r²SCAN+rVV10 predicts that a triclinic BiSbCl<sub>8</sub>(111) slab (P-1) has a surface energy of 0.1 J m-2.

r²SCAN+rVV10 predicts that the (012) surface of S (Pnnm) has a surface energy of 0.1 J m-2.

r2SCAN meta-GGA gives a cubic ZrTc(211) slab (Pm-3m) a surface energy of 2.5 J m-2.

r2SCAN meta-GGA predicts that the (100) surface of Na4Li7Cu3SiTe9 (C2221) has a surface energy of 0.2 J m-2.

r2SCAN meta-GGA predicts that a trigonal TiNb<sub>2</sub>O<sub>6</sub>(21-31) slab (P321) has a surface energy of 1.1 J m-2.

r²SCAN+U predicts that the (01-18) surface of Mn2FeRuO6 (R-3) has a surface energy of 1.2 J m-2.

r2SCAN meta-GGA gives a tetragonal Ti<sub>4</sub>FeCoPd<sub>3</sub>Sn<sub>4</sub>(101) slab (P4<sub>2</sub>mc) a surface energy of 1.7 J m-2.

r2SCAN meta-GGA gives a cubic Fe<sub>6</sub>CoPt(201) slab (Pm-3) a surface energy of 2.3 J m-2.

r2SCAN meta-GGA gives a tetragonal V<sub>5</sub>Pd<sub>2</sub>Au<sub>4</sub>(001) slab (I4/mmm) a surface energy of 1.5 J m-2.

r2SCAN meta-GGA predicts that a tetragonal Zr<sub>3</sub>Ti<sub>2</sub>Fe<sub>2</sub>Pd<sub>4</sub>Sn<sub>5</sub>(001) slab (P4<sub>2</sub>/nmc) has a surface energy of 1.4 J m-2.

r2SCAN meta-GGA gives the (001) surface of NaBaBO3 (C2/m) (remark: may be polar) a surface energy of 0.9 J m-2.

r2SCAN meta-GGA predicts that a monoclinic Mg<sub>2</sub>ZrB<sub>4</sub>O<sub>10</sub>(130) slab (Pc) has a surface energy of 1.3 J m-2.

r2SCAN meta-GGA predicts that the (2-1-12) surface of Mn3FeTe6 (P-31c) has a surface energy of 0.3 J m-2.

r²SCAN+rVV10 predicts that a monoclinic TlGaSe<sub>2</sub>(11-2) slab (C2/c) (remark: perhaps lowered by a distortion) has a surface energy of 0.4 J m-2.

r²SCAN+D4 gives a cubic As<sub>2</sub>Te<sub>3</sub>(301) slab (Ia-3) (remark: may be polar) a surface energy of 0.3 J m-2.

r2SCAN meta-GGA predicts that an orthorhombic WSi<sub>2</sub>B<sub>2</sub>(211) slab (Aea2) (remark: may be polar) has a surface energy of 2.2 J m-2.